Calculated properties

HSE06 gives TiTa5Al2 (P-4m2) (at the lattice parameters of TiMo5Al2) a density of states within about 0.2 eV of the Fermi energy of 0.805 states/eV per atom.
vdW-DF-C09 gives HfTiVS6 (P312) a density of states within about 0.2 eV of the Fermi energy of 0.507 states/eV per atom, a spin polarization P close to the Fermi level of 75.85 % and a largest single-site spin moment (m_max) of 0.945 Bohr magnetons.
r2SCAN predicts that Zr4CrFe3 (P4/mmm) (remark: doubtful: the cell isn't fully relaxed) has a density of states within about 0.2 eV of the Fermi energy of 0.873 states/eV per atom, a spin polarization P close to the Fermi level of -34.55 % and a largest single-site spin moment (m_max) of 2.669 Bohr magnetons.
LDA (VWN) predicts that infinite-layer YNiO2 (P4/mmm) has a density of states within about 0.2 eV of the Fermi energy of 0.316 states/eV per atom and a Fermi velocity averaged over the Fermi surface of 5.043 10⁵ m/s.